First-principles data

Calculations on the pyroxene SrCoGe2O6 (001) surface (7.9 Å film) with r2SCAN yield a valence band maximum below the vacuum level of 5.0 eV.
Calculations on the scheelite-type CaMoO4 (001) surface in I41/a (11.3 Å film) with HSE06@PBE yield a valence band maximum below the vacuum level of 8.6 eV.
With HSE06, we obtain for a film, in (10-10) orientation, of Cs1 Mo2 O8 V1 (about 15 Å thick, with W for the outermost Mo) a valence band maximum below the vacuum level of 4.9 eV.
Calculations on a two-dimensional crystal of rhombohedral Se2 Te1 in R-3m (5 layers) with rVV10 yield a valence band maximum below the vacuum level of 5.6 eV.
With TASK, we obtain for the (100) surface of MgAg2SiTe4 in I-42m (9.4 Å film) (remark: doubtful: the cells may differ in a second way, such as a distortion that only some of them made, so their differences needn't come from the stated change) a valence band maximum below the vacuum level of 5.3 eV.
With HSE06, we obtain for the (0001) surface of AmCl3 in P63/m (8.2 Å film) a valence band maximum below the vacuum level of 7.6 eV.
Calculations on a film, in (110) orientation, of Cu1 Sc1 Se2 (about 11 Å thick (on the ordered crystal's own axes), with Te for the outermost Se) with PBEsol yield a valence band maximum below the vacuum level of 5.1 eV.
Calculations on the orthorhombic Au1 Rb1 Te3 U1 (110) surface in Cmcm (12.5 Å film) with PBEsol yield a valence band maximum below the vacuum level of 4.2 eV.
Calculations on P substituting for S (site 3 of 5) in a sheet of Mo3S5Te (1 in 15) with HSEsol (remark: doubtful) yield a valence band maximum below the vacuum level of 5.6 eV.
With r2SCAN, we obtain for a (001) film of Sr2NF (about 13 Å thick, with Cl for the outermost F) a valence band maximum below the vacuum level of 3.3 eV.
Calculations on La substituting for Sc in a sheet of In1 S3 Sc1 (1 in 4) with r2SCAN (remark: doubtful) yield a valence band maximum below the vacuum level of 6.7 eV.
With r2SCAN, we obtain for the (11-20) surface of GaAl3P3As in P3m1 (7.8 Å film) a valence band maximum below the vacuum level of 5.9 eV.
Calculations on the (001) surface of Sr3Si2As4 in C2/c (12.4 Å film) with mBEEF yield a valence band maximum below the vacuum level of 4.4 eV.
With r2SCAN, we obtain for the rhombohedral K1 Lu1 O2 (11-20) surface in R-3m (6.7 Å film) a valence band maximum below the vacuum level of 3.8 eV.
With MS2, we obtain for a sheet of BiInSb2Te6 (remark: doubtful) a valence band maximum below the vacuum level of 5.1 eV.
With r2SCAN, we obtain for a two-dimensional crystal of rhombohedral Bi1 Ga1 Sn1 Te1 in R3m (1 layer) (remark: doubtful) a valence band maximum below the vacuum level of 4.2 eV.
Calculations on the trigonal Bi1 Na3 (0001) surface in P-3c1 (14.4 Å film) with LDA yield a valence band maximum below the vacuum level of 3.1 eV.
With BEEF-vdW, we obtain for the monoclinic Al1 Ga2 O6 Sc1 (001) surface in C2/c (7.7 Å film) a valence band maximum below the vacuum level of 6.7 eV.
With r2SCAN, we obtain for the monoclinic Bi1 F1 O3 S1 (010) surface in P21/m (10.6 Å film) a valence band maximum below the vacuum level of 6.5 eV.
With r2SCAN+D3(BJ), we obtain for the tetragonal Nb1 O6 Ta2 (101) surface in P42/mnm (8.6 Å film) a valence band maximum below the vacuum level of 5.0 eV.
With LDA, we obtain for the orthorhombic Ge2 Sn1 (110) surface in Cmcm (8.2 Å film, hydrogen-capped) a valence band maximum below the vacuum level of 4.7 eV.
With r2SCAN, we obtain for the (11-20) surface of In3Ga2As2Sb3 in R3m (8.8 Å film) a valence band maximum below the vacuum level of 4.9 eV.
With LDA, we obtain for the trigonal Ba1 Ga1 Ge1 H1 (11-20) surface in P3m1 (4.3 Å film) a valence band maximum below the vacuum level of 3.5 eV.
Calculations on the trigonal Na1 Rh1 S2 (10-10) surface in P-3m1 (9.3 Å film) with BEEF-vdW yield a valence band maximum below the vacuum level of 5.1 eV.
Calculations on the rhombohedral Hf1 O3 Pb1 (11-20) surface in R-3 (5.6 Å film) with HSE12s yield a valence band maximum below the vacuum level of 6.1 eV.
With r2SCAN, we obtain for a film, in (100) orientation, of Cu3 Se2 Tl1 (about 14 Å thick) a valence band maximum below the vacuum level of 4.0 eV.
With r2SCAN+rVV10+SOC, we obtain for a two-dimensional crystal of monoclinic S3 Sb2 in P21/c (4 layers) a valence band maximum below the vacuum level of 5.9 eV.
Calculations on a two-dimensional crystal of orthorhombic O1 Pb1 in Pnma (4 layers) with vdW-DF yield a valence band maximum below the vacuum level of 4.4 eV.
With r2SCAN, we obtain for the orthorhombic I3 Tl1 (010) surface in Pnma (9.3 Å film) a valence band maximum below the vacuum level of 6.2 eV.
With r2SCAN, we obtain for a two-dimensional crystal of monoclinic Pb1 S2 Sn1 in P21/c (2 layers) a valence band maximum below the vacuum level of 4.5 eV.
With r2SCAN, we obtain for the (100) surface of Si2CSn in Fmm2 (9.2 Å film) a valence band maximum below the vacuum level of 5.0 eV.
Calculations on the orthorhombic Cs1 Ga1 H4 (100) surface in Pnma (14.8 Å film) with vdW-DF-cx yield a valence band maximum below the vacuum level of 5.9 eV.